Within PET-OMAD-S (machine-learned potential), AgLi2Y (F-43m, #216) is found to have an arithmetic mean of the Voigt and Reuss shear moduli of 5.40 GPa, a Young's modulus (Voigt–Reuss–Hill average) of 15.50 GPa, a C11 of 43.53 GPa, a C12 of 37.91 GPa, a C44 of 8.36 GPa and a maximum zone-centre vibrational frequency of the computational cell of 328.2 cm^-1.
ordered ZrTe0.5Se0.5 (Pmc21, #26) (1/1 SL) was studied in PET-OMAD-S (machine-learned potential), where its arithmetic mean of the Voigt and Reuss shear moduli equals 45.49 GPa, its Young's modulus (Voigt–Reuss–Hill average) equals 118.0 GPa, its maximum zone-centre vibrational frequency of the computational cell equals 231.6 cm^-1, its ν (Hill average) equals 0.297, its polycrystalline longitudinal elastic wave velocity v_l equals 4.641 km s⁻¹ and its polycrystalline transverse sound velocity equals 2.493 km s⁻¹.
Within PET-OMat-S (machine-learned potential), Fe2PtTa (P4/mmm, #123) is found to have an arithmetic mean of the Voigt and Reuss shear moduli of 85.31 GPa, a Young's modulus (Voigt–Reuss–Hill average) of 196.4 GPa, a C11 of 168.4 GPa, a C12 of 99.11 GPa, a C13 of 53.46 GPa and a C33 of 123.0 GPa.
CaGe2NiSn (I4mm, #107) was studied in PET-OMat-S (machine-learned potential), where its arithmetic mean of the Voigt and Reuss shear moduli equals 22.19 GPa, its Young's modulus (Voigt–Reuss–Hill average) equals 60.27 GPa, its C11 equals 96.18 GPa, its C12 equals 60.51 GPa, its C13 equals 51.98 GPa and its C33 equals 116.0 GPa.
Within MACE-MPA-0 (machine-learned potential), ordered Ni3Si0.5Ge0.5 (Fm-3m, #225) (1/1 SL) is found to have an arithmetic mean of the Voigt and Reuss shear moduli of 89.14 GPa, a Young's modulus (Voigt–Reuss–Hill average) of 232.6 GPa, a ν (Hill average) of 0.304, a polycrystalline longitudinal elastic wave velocity v_l of 6.122 km s⁻¹, a polycrystalline transverse sound velocity of 3.245 km s⁻¹ and a Debye temperature Θ_D from the average sound velocity of 484.0 K.
AuBaGa (Pnma, #62) was studied in PET-MAD-S 1.6 (machine-learned potential), where its arithmetic mean of the Voigt and Reuss shear moduli equals 14.89 GPa, its Young's modulus (Voigt–Reuss–Hill average) equals 40.16 GPa, its maximum zone-centre vibrational frequency of the computational cell equals 140.1 cm^-1, its ν (Hill average) equals 0.349, its polycrystalline longitudinal elastic wave velocity v_l equals 2.720 km s⁻¹ and its polycrystalline transverse sound velocity equals 1.312 km s⁻¹.
AuLiS (Cmcm, #63) was studied in PET-OMAD-S (machine-learned potential), where its arithmetic mean of the Voigt and Reuss shear moduli equals 10.10 GPa, its Young's modulus (Voigt–Reuss–Hill average) equals 26.93 GPa, its maximum zone-centre vibrational frequency of the computational cell equals 434.1 cm^-1, its ν (Hill average) equals 0.333, its polycrystalline longitudinal elastic wave velocity v_l equals 2.600 km s⁻¹ and its polycrystalline transverse sound velocity equals 1.301 km s⁻¹.
AgAs2In3Se2 (P-4m2, #115) was studied in PET-OMAD-S (machine-learned potential), where its arithmetic mean of the Voigt and Reuss shear moduli equals 19.15 GPa, its Young's modulus (Voigt–Reuss–Hill average) equals 51.19 GPa, its C11 equals 84.47 GPa, its C12 equals 29.45 GPa, its C13 equals 44.01 GPa and its C33 equals 66.61 GPa.